Computed values

- IrPtNi$_{3}$Al$_{5}$ (space group #99), biaxially strained by +2.4% in the (001) plane, cell otherwise fixed: SevenNet-l3i5 (machine-learned potential) energy relative to the unstrained cell 15.27 meV/atom, mean in-plane stress, positive in tension 7.490 GPa
- Nb$_{4}$Al$_{3}$Mo$_{2}$ (space group #164): r²SCAN+SOC energy of formation -0.15 eV per atom
- Ca$_{4}$ZnPb$_{2}$ (space group #166): PET-MAD-S 1.6 (machine-learned potential) (remark: without LO-TO splitting) top optical phonon 169 cm⁻¹
- HfVBr$_{6}$ (space group #162), spin-parallel state: r²SCANh largest spin moment on one atom 2.573 μB